Calculated properties

## Si$_{2}$CGe (P3m1, trigonal), (11$\bar{2}$0) facet, t$_{film}$ = 10.4 Å
PBE results
mean nearest-neighbor separation: 2.027 Å
extent of the slab's atomic coordinates along the surface normal: 10.38 Å
shortest interatomic contact: 1.833 Å

## vanadium(V) oxide (Pmmn, orthorhombic), (0 1 0) facet, t$_{film}$ = 5.8 Å
LDA results
mean nearest-neighbor separation: 1.691 Å
extent of the slab's atomic coordinates along the surface normal: 4.336 Å
shortest interatomic contact: 1.602 Å